Simulation summary

* ThRh2 in P6_3/mmc: r²SCAN plasma energy 2.5 eV, root mean square Fermi speed 0.42 ×10⁶ m/s, states of both spins at Fermi level 0.25 per eV per atom, electron phonon coupling lambda 0.26, transport electron phonon coupling 0.29, phonon energy below which half of the transport coupling lies 9.0 meV
* Sr3W2O9 in R-3c, holes: HSE06 with spin–orbit coupling highest power factor over relaxation time (300 K) 6.7 ×10¹⁰ W/(m K² s), highest power factor over relaxation time (600 K) 11 ×10¹⁰ W/(m K² s), highest power factor over relaxation time (900 K) 12 ×10¹⁰ W/(m K² s)